Compound & System & Functional & Remark & Change in adsorption energy from the clean surface (positive if weaker) [eV] \\
\hline
H₂ adsorbed on the Ru(0001) surface with 1.9 preadsorbed acetylacetonate ligands per nm² & 1.59 nm² cell, acac: acetylacetonate & r2SCAN+rVV10//rev-vdW-DF2 & the same calculation in rev-vdW-DF2 missed its lab check on clean surfaces; an adsorbed state may be short-lived; it may split as it lands; the clean surface's cell may differ in width & 0.13 \\
Rh(CH₂CHCH₂)₃ adsorbed on Rh(111) with a precoverage of 5.7 NH nm⁻² & surface cell area 1.57 nm² & r2SCAN+rVV10//rev-vdW-DF2 & the same calculation in rev-vdW-DF2 missed its lab check on clean surfaces; it may split as it lands; the slab's lower magnetic state isn't used; it binds differently on the clean surface & 0.73 \\
Al(CH3)3 adsorbed on Al/Ni-terminated NiAl(110) precovered with 0.6 iPr-amd per nm² & 1.64 nm² cell, iPr-amd: N,N'-diisopropylacetamidinate & rev-vdW-DF2 & this method missed its lab check on clean surfaces; the clean surface's cell may differ in width & -0.06 \\
MoCl4 adsorbed on Mo(110) precovered with 7.1 CH3 per nm² & 1.12 nm² cell & RPBE//rev-vdW-DF2 & the same calculation in rev-vdW-DF2 missed its lab check on clean surfaces; an adsorbed state may be short-lived; it may split as it lands & 4.21 \\
Ir(CH2CHCH2)2 adsorbed on Ir(111) precovered with 3.7 CH3C per nm² & 1.61 nm² cell & rev-vdW-DF2 & this method missed its lab check on clean surfaces; the clean surface's cell may differ in width & 0.76 \\
Al(CH3)3 adsorbed on Al-terminated θ-CuAl2(001) precovered with 2.2 dmap per nm² & 1.83 nm² cell, dmap: 1-dimethylamino-2-propoxide & r2SCAN+rVV10//rev-vdW-DF2 & the same calculation in rev-vdW-DF2 missed its lab check on clean surfaces; the surface itself rearranges; the clean surface's cell may differ in width; it binds differently on the clean surface & -0.15 \\
SiH₄* on acac-precovered NiSi(111) (mixed Ni–Si termination, 1.9 acac ligands/nm²) & 1.54 nm² cell, acac: acetylacetonate & optB88-vdW//rev-vdW-DF2 & the same calculation in rev-vdW-DF2 missed its lab check on clean surfaces; the clean surface's cell may differ in width & -0.08 \\
atomic H adsorbed on Si-terminated CoSi2(111) precovered with 4.0 (Cp) per nm² & 1.49 nm² cell & r2SCAN+rVV10//rev-vdW-DF2 & the same calculation in rev-vdW-DF2 missed its lab check on clean surfaces; the clean surface's cell may differ in width & -0.07 \\
SiI₂ adsorbed on the O-precovered (7.7 nm⁻²), Co/Si-terminated CoSi(100) surface & surface cell area 1.17 nm² & rev-vdW-DF2 & this method missed its lab check on clean surfaces; the surface itself rearranges; the layer rearranges into a higher form than its reference, and a lower one may exist; an adsorbed state may be short-lived; the layer has a lower arrangement that the search missed & 0.50 \\